DFT results

We ran WC on a (110) slab of titanium molybdenum nitride TiMoN (I4_1md, no. 109) (4.4 Å film) and found that its γ_surf is 3.1 J/m^2.
We ran DFT-PBEsol on a P atom occupying an As lattice site (P_As) in cesium strontium cadmium arsenide Cs2SrCdAs2 (P-4m2, no. 115) (1 in 16) and found that its energy of substitution is 0.2 eV.